{"formula": "non-polar orthorhombic HfO2 (space group Pbcn) co-doped with 3.12 cat.% Y and 3.12 cat.% Nb", "case": "zero pressure, one Hf30YNbO64 SQS", "xc": "HSE06 on r²SCAN+rVV10 geometries", "remark": "not checked against measurements", "highest occupied state relative to that of the ferroelectric Pca2_1 phase (anion alignment) [eV]": -0.38, "CBO with respect to the polar Pca21 phase, aligned at the anions [eV]": 0.21}
{"formula": "Al(CH3CH(CH2)CH3)2F → Al(CH3CH(CH2)CH3)2 + F (all species adsorbed, Al3Ti(110), Al termination)", "xc": "rev-vdW-DF2", "remark": "this method puts whole depositions too far uphill", "reaction energy with each species adsorbed separately [eV]": 0.35}
{"formula": "a-Al2O3 (F coverage: 7.2 nm⁻²)", "case": "reaction MoF6 → MoF5* + F*, lateral cell area 1.11 nm², under 10 Pa of gas", "xc": "transition-state theory on ωB97M-V//r²SCAN+rVV10", "remark": "r2SCAN+rVV10 missed its lab check on sticking probabilities; a lower, reacted state exists; includes a rearrangement of the surface; one patch of a glass that a learned potential made; the product can fall back, so it assumes a further step that takes 1 s; the slab has a lower form", "base-10 logarithm of the per-site net rate in s⁻¹ at 150 °C, assuming no competing reactions": 1.2, "base-10 logarithm of the per-site net rate in s⁻¹ at 250 °C, assuming no competing reactions": 1.2, "base-10 logarithm of the per-site net rate in s⁻¹ at 350 °C, assuming no competing reactions": 1.2, "base-10 logarithm of the per-site net rate in s⁻¹ at 450 °C, assuming no competing reactions": 1.0}
{"formula": "HI(ads) on TiN(100) with N/Ti termination", "xc": "RPBE//rev-vdW-DF2", "remark": "the same calculation in rev-vdW-DF2 missed its lab check", "adsorption energy (negative values indicate binding) [eV]": 0.07}
{"formula": "cubic Rh", "sg": "Fm-3m", "case": "Br at a vacancy trap site, Br coordinated by 12 Rh", "xc": "PBEsol on rescaled r²SCAN geometries", "remark": "not checked against measurements; the small cell strains the interstitial, raising its energy", "vacancy trapping energy of interstitial bromine neglecting zero-point energy (positive when trapping is favorable) [eV]": 6.47, "energy released when the vacancy captures an interstitial Br atom (positive if exothermic, with r²SCAN zero-point correction) [eV]": 6.51}
{"formula": "polar orthorhombic (Pca21) HfO2 with Sc on 6.25% of the cation sites and compensating vacancies on 1.56% of the O sites", "case": "(111) film at +3% biaxial strain, one quasi-random Hf30Sc2O63 cell, single domain, axis 1 the long one and 3 along the polarization as counted from fluorite", "xc": "DFT (LDA)", "remark": "not checked against measurements", "piezoelectric stress constant e31 [C m⁻²]": -2.53, "piezoelectric stress constant e32 [C m⁻²]": -1.82, "piezoelectric stress constant e15 [C m⁻²]": -0.35, "piezoelectric stress constant e24 [C m⁻²]": 0.85}
{"formula": "hydrolysis of the Si–H bond of the silicon cluster model SiH(SiH3)2-H in water", "case": "neat H₂O, associative path, 3 added explicit H₂O", "xc": "B3LYP-D4/C-PCM", "remark": "this method missed its lab check", "free-energy increase ΔG at 25 °C between the two states identified by ωB97M-V as setting the barrier [kJ mol⁻¹]": 143.6}
{"formula": "HfO2, orthorhombic, space group Pbcn (No. 60)", "case": "film constrained in plane to the (001) net of the polar phase, biaxially strained by -1%, in its own energetically favored orientation", "xc": "DFT-r2SCAN", "remark": "not checked against measurements", "energy difference from the polar Pca2_1 film, E − E_film(Pca2_1) [meV per formula unit]": 14.4}
{"formula": "rutile-structured TiO2 with 1 magnesium substituted for titanium and 1 missing oxygen atom per 12 formula units", "case": "zero-stress geometry in Pm, lowest-energy atomic arrangement found, directions of the perfect rutile cell, taking a ≤ b", "xc": "DFT (LDA)", "remark": "the same calculation in r2SCAN+rVV10 missed its lab check; the cell is polar, so this may be a frozen ferroelectric's response; undoped rutile TiO2 comes out much too soft", "frequency of the a-polarised soft phonon [cm⁻¹]": 80, "soft-mode frequency along the b axis [cm⁻¹]": 80, "soft TO mode frequency for E ∥ c [cm⁻¹]": 42, "fraction of the a-axis ionic permittivity due to the soft mode": 0.15, "relative contribution of the soft mode to the lattice dielectric constant along b": 0.15, "soft-mode fraction of the ionic dielectric constant along c": 0.26}
{"formula": "2H-MoS2", "sg": "P6_3/mmc", "case": "Ti_Mo center, 2H polytype, at the measured lattice, charge -2, atom: S with 1 Ti at 2.40 Å and 2 Mo at 2.41 Å, 2.4 Å from the defect", "xc": "HSE06 ΔSCF on r²SCAN geometries", "remark": "such values missed their lab check, which had only other elements", "ΔE_B(S 2p) relative to the perfect crystal [eV]": -1.37}
{"formula": "a single Co adatom at an A step (with a square microfacet) of Co(0001)", "xc": "transition-state theory on r²SCAN+rVV10 with RPBE's prefactor", "remark": "this method missed its lab check on barriers", "Γ_edge per path for hops along the step foot at 25 °C [s⁻¹]": 1e+09, "Γ_edge per path for hops along the step foot at 100 °C [s⁻¹]": 5.4e+09, "Γ_edge per path for hops along the step foot at 250 °C [s⁻¹]": 3.7e+10, "Γ_edge per path for hops along the step foot at 400 °C [s⁻¹]": 1.1e+11}
{"formula": "otherwise H-terminated Si(110)", "case": "reaction AsCl3(g) → AsCl2* + Cl* (dissociative adsorption) at two bonded surface atoms (bare Si and bare Si), A = 1.25 nm² per surface cell", "xc": "r²SCAN+rVV10", "r(As-Si), bond formed, in the product geometry [Å]": 2.48, "r(Cl-Si), bond formed, in the product geometry [Å]": 2.08}